Simulation summary

HSE06 + spin-orbit coupling run on CaZnGe (P63/mmc), holes finished: S (600 K, doping 1e+18 cm⁻³) = -32 uV/K, S (600 K, doping 1e+19 cm⁻³) = -26 uV/K, S (600 K, doping 1e+20 cm⁻³) = 27 uV/K
HSE06 + spin-orbit coupling run on PdHgP2O7 (C2/c), holes (remark: The holes are so heavy that they may hop rather than move in bands, which the calculation assumes) finished: S (600 K, doping 1e+18 cm⁻³) = 795 uV/K, S (600 K, doping 1e+19 cm⁻³) = 597 uV/K, S (600 K, doping 1e+20 cm⁻³) = 398 uV/K, S (600 K, doping 1e+21 cm⁻³) = 200 uV/K
r²SCAN + spin-orbit coupling run on Bi2Ca2Sr2O (I4/mmm), conduction electrons (remark: The undoped crystal's own electrons and holes change the coefficient by 10 μV/K or more up to 10¹⁸ per cm³ at 900 K, and the second set's often at heavier doping and lower temperature too. Those values hang on the gap, and on giving electrons and holes the same relaxation time. r2SCAN usually makes a gap too narrow. HSE06 gives these bands a gap of 0.76 eV) finished: S (600 K, doping 1e+18 cm⁻³) = -414 uV/K, S (600 K, doping 1e+19 cm⁻³) = -227 uV/K, S (600 K, doping 1e+20 cm⁻³) = -86 uV/K
r²SCAN + spin-orbit coupling run on β-NaBH4 (P42/nmc), conduction electrons finished: S (600 K, doping 1e+18 cm⁻³) = -619 uV/K, S (600 K, doping 1e+19 cm⁻³) = -422 uV/K, S (600 K, doping 1e+20 cm⁻³) = -241 uV/K, S (600 K, doping 1e+21 cm⁻³) = -108 uV/K